Compound & Symmetry & System & Method & Result \\
\hline
FeLaSi & P4/nmm & biaxially strained by +3% in the (100) plane, cell otherwise fixed & r2SCAN meta-GGA & mean nearest-neighbour distance 2.538 angstrom; shortest center-to-vertex distance in the Si coordination polyhedron 2.317 angstrom; longest Si bond length in the first coordination shell 2.351 angstrom \\
YAgS2O8 & C2/m & - & mTASK & calculated bandgap energy 5.6 eV \\